| Compound | Space group | Method | Mean distance from Ta to its 4 nearest neighbours [Å] |
|---|---|---|---|
| ZnTa2O6 | C2/m | DFT-r2SCAN | 1.911 |
| Ta2Si3C5 | Cm | DFT-r2SCAN | 2.090 |